## NScTi(010) surface in Pnma, orthorhombic, 9.4 Å film
DFT (r2SCAN) results
electronic density of states near the Fermi level (within about 0.2 eV): 0.801 states/eV per atom

## Fe3MnPdPt, thin (110)-oriented layer, about 8 Å thick (on the ordered crystal's own axes), with Ni for the outermost Mn
hybrid DFT (HSE06) results
electronic density of states near the Fermi level (within about 0.2 eV): 0.240 states/eV per atom
near-EF spin polarization: -21.05 %
highest spin magnetic moment among all atomic sites: 3.856 Bohr magnetons

## Ni2Cu in C2/c, (001) surface, 4.0 Å film
HSEsol results
remark: doubtful: the cells may be in different spin or electronic states, so their differences needn't come from the stated change
electronic density of states near the Fermi level (within about 0.2 eV): 0.292 states/eV per atom
near-EF spin polarization: -17.37 %
highest spin magnetic moment among all atomic sites: 0.977 Bohr magnetons

## As2TiZr(11-20) surface in P63mc, hexagonal, 7.4 Å film
DFT (PBEsol) results
electronic density of states near the Fermi level (within about 0.2 eV): 0.709 states/eV per atom

## Ge3LaOs(100) surface in I4mm, tetragonal, 13.2 Å film
DFT (PBEsol) results
electronic density of states near the Fermi level (within about 0.2 eV): 0.444 states/eV per atom

## Au3Ca2Pd2(001) surface in C2/m, monoclinic, 6.4 Å film
DFT (r2SCAN) results
electronic density of states near the Fermi level (within about 0.2 eV): 0.415 states/eV per atom

## LaPPd2Sb(100) surface in P4/nmm, tetragonal, 8.9 Å film
DFT (PBEsol) results
electronic density of states near the Fermi level (within about 0.2 eV): 0.520 states/eV per atom

## AlZn3Zr4 in P4/mmm, tetragonal
DFT (LDA) results
electronic density of states near the Fermi level (within about 0.2 eV): 0.697 states/eV per atom